Simulation summary

Within r2SCAN+rVV10, Ga2TaSe5 (P-1) is found to have a volume per atom of 24.1 Å³/atom.